First-principles data

MnBi2Se4 (C2/m) by r2SCAN+rVV10 => CBM effective mass 0.32 m_0
Cs2Ce2Se3S (P3m1) by r2SCAN+rVV10 => CBM effective mass 3.70 m_0
BiAg3O3 (I41) by DFT (r2SCAN) => CBM effective mass 1.60 m_0
CrAlMg14O16 (Pmmm) by r2SCAN+U => CBM effective mass 0.67 m_0
RhSeF (P3m1) by r2SCAN+rVV10 => CBM effective mass 1.10 m_0
AgMgVO4 (Pnma) by DFT (r2SCAN) => CBM effective mass 2.80 m_0
BaCa2F6 (C2/m) by DFT (r2SCAN) => CBM effective mass 0.62 m_0
Ho4Si2O7S3 (I41/amd) by DFT (r2SCAN) => CBM effective mass 1.40 m_0